| formula | space group | functional | result |
|---|---|---|---|
| Ti3CrN4 | C2/m | GGA-PBEsol | DOS within ~0.2 eV of E_F 0.356 states/eV per atom; spin polarization near E_F -30.78 %; largest local spin magnetic moment μ_spin 1.293 μ_B |
| La4N2Se3 | Pnnm | HSEsol | computed E_g 1.84 eV |